| Formula | Space group | System | Method | Remark | Result |
|---|---|---|---|---|---|
| zirconium tin silicide Zr₅Sn₃Si | P6₃/mcm | neutral antisite Si on the Sn sublattice, 36 atoms per supercell | PBEsol | - | electronic DOS in a window of about ±0.4 eV centered on the Fermi energy 0.585 states/eV per atom |
| Y₈As₄PSe₃ | R3̄m | neutral O at an interstitial site, 32 atoms per supercell | HSE06 | - | electronic DOS in a window of about ±0.4 eV centered on the Fermi energy 0.200 states/eV per atom |
| Y₄AsPSe₂ | P2/m | - | HSE06 | - | electronic DOS in a window of about ±0.4 eV centered on the Fermi energy 0.270 states/eV per atom |
| Nb₂MoGa₂ intermetallic | P4/mbm | neutral antisite Nb on the Ga sublattice, 30 atoms per supercell | r2SCAN+D3(BJ)-ATM | - | electronic DOS in a window of about ±0.4 eV centered on the Fermi energy 0.475 states/eV per atom |
| Hf₂CoAl₈ intermetallic | P4/mmm | - | vdW-DF-cx | - | electronic DOS in a window of about ±0.4 eV centered on the Fermi energy 0.380 states/eV per atom |
| half-Heusler ErPdSb | - | substitutional Au impurity at the Pd site, sublattice concentration 1/8 | r2SCAN | - | electronic DOS in a window of about ±0.4 eV centered on the Fermi energy 1.326 states/eV per atom; spin polarisation of the electronic states near the Fermi level -95.94 %; total spin moment per cell 22.89 μ_B; maximum local spin moment 2.863 μ_B |
| hafnium tantalum niobium nitride HfTa₂Nb₅N₈ | P1 | neutral antisite Nb on the Ta sublattice (site 1 of 2), 32 atoms per supercell | GAM | - | electronic DOS in a window of about ±0.4 eV centered on the Fermi energy 0.263 states/eV per atom |
| LaPtPdIn intermetallic | P6̄m2 | - | PBEsol | - | electronic DOS in a window of about ±0.4 eV centered on the Fermi energy 0.484 states/eV per atom |
| scandium titanium nitride Sc₃TiN₄ | Pm3̄m | substitutional Cd impurity at the Sc site, 8.33% Cd substitution | r2SCAN | - | electronic DOS in a window of about ±0.4 eV centered on the Fermi energy 0.170 states/eV per atom |
| Hf2Nb2In | I4/mmm | Ag substituting for In, 1 in 5 | LDA | - | electronic DOS in a window of about ±0.4 eV centered on the Fermi energy 0.931 states/eV per atom |
| LaIr₂B₂N | I4/mmm | substitutional Rh impurity at the Ir site, sublattice concentration 1/10 | r2SCAN | - | electronic DOS in a window of about ±0.4 eV centered on the Fermi energy 0.171 states/eV per atom |
| L12 Fe₃Ge | - | substitutional Ni impurity at the Fe site, sublattice concentration 1/24 | optPBE-vdW | - | electronic DOS in a window of about ±0.4 eV centered on the Fermi energy 0.914 states/eV per atom; spin polarisation of the electronic states near the Fermi level -47.27 %; total spin moment per cell 48.9 μ_B; maximum local spin moment 2.220 μ_B |
| Sr2PtCd3Ga4 | P-4m2 | - | WC | - | electronic DOS in a window of about ±0.4 eV centered on the Fermi energy 0.436 states/eV per atom |
| TiSnSe₂Te₂ | P2/m | neutral Se vacancy, 24 atoms per supercell | rVV10 | - | electronic DOS in a window of about ±0.4 eV centered on the Fermi energy 0.471 states/eV per atom |
| TaNb₆Ru₇ intermetallic | C2/m | - | HSE06 | - | electronic DOS in a window of about ±0.4 eV centered on the Fermi energy 0.260 states/eV per atom |
| In3SnBi | C2/m | Ga substituting for In (next to 3 Bi, 6 In and 3 Sn), 1 in 18 | SOGGA11 | doubtful | electronic DOS in a window of about ±0.4 eV centered on the Fermi energy 0.456 states/eV per atom |
| zirconium cobalt nickel germanide Zr₄Co₃NiGe₄ | I4̄2m | - | mBEEF | doubtful | electronic DOS in a window of about ±0.4 eV centered on the Fermi energy 0.493 states/eV per atom; spin polarisation of the electronic states near the Fermi level -1.89 %; maximum local spin moment 1.107 μ_B |
| Ba₂LaPd₄Sn₃ intermetallic | P4̄m2 | neutral Pd vacancy (site 2 of 3), 30 atoms per supercell | HSE06 | - | electronic DOS in a window of about ±0.4 eV centered on the Fermi energy 0.497 states/eV per atom |
| BaMg₂Ag₄ intermetallic | I4/mmm | substitutional Cd impurity at the Mg site, sublattice concentration 1/8 | HSE06 | - | electronic DOS in a window of about ±0.4 eV centered on the Fermi energy 0.342 states/eV per atom |
| titanium tantalum aluminum carbide Ti₂Ta₂AlC₃ | P3m1 | substitutional N impurity at the C site (site 2 of 6), 16.7% N substitution | r2SCAN | - | electronic DOS in a window of about ±0.4 eV centered on the Fermi energy 0.308 states/eV per atom |
| Ta₂WRu intermetallic | Fm3̄m | neutral W vacancy, 32 atoms per supercell | HSE06 | - | electronic DOS in a window of about ±0.4 eV centered on the Fermi energy 0.232 states/eV per atom |
| CrPt₂Al intermetallic | P4/mmm | - | PBEsol | - | electronic DOS in a window of about ±0.4 eV centered on the Fermi energy 0.596 states/eV per atom; spin polarisation of the electronic states near the Fermi level 41.94 %; shear modulus (VRH average) 95.97 GPa; E_Hill 249.5 GPa; single-crystal elastic constant C11 297.2 GPa; single-crystal elastic constant C12 146.4 GPa |
| Zr₂Ta₄C₅Si | Pm | neutral C vacancy (site 1 of 5), 24 atoms per supercell | optB88-vdW | - | electronic DOS in a window of about ±0.4 eV centered on the Fermi energy 0.385 states/eV per atom |
| titanium nickel phosphide Ti₄Ni₂P₃ | Amm2 | - | r2SCAN+rVV10 | - | electronic DOS in a window of about ±0.4 eV centered on the Fermi energy 0.532 states/eV per atom |